Calculated properties

formula	case	method	restoring force on the TiO group at t = 8.33 fs [eV/Å]	restoring force on the TiO group at t = 17.35 fs [eV/Å]	restoring force on the TiO group at t = 27.28 fs [eV/Å]	restoring force on the TiO group at t = 38.16 fs [eV/Å]	restoring force on the TiO group at t = 49.65 fs [eV/Å]	restoring force on the TiO group at t = 62.89 fs [eV/Å]
initially bare TiN(100), then modified (N replaced by 2 O: 5.6 per nm²)	recoil ejection of TiO from the surface, kick along the outward normal to the group TiO as a whole with ligands that it shared with its neighbours, which has 3 Ti-N, 2 Ti-O and 1 O-Ti bonds to the surface and whose Ti lies 1.77 Å below the highest atom, 0.71 nm² cell at 0 K, one trajectory after a recoil of 13.95 eV	r²SCAN molecular dynamics	4.35	4.96	4.06	2.63	1.50	1.05